## tetragonal TaMo₃ [P4/mmm, tetragonal]
optPBE-vdW results
density of states within about 0.4 eV of the Fermi level: 0.558 states/eV per atom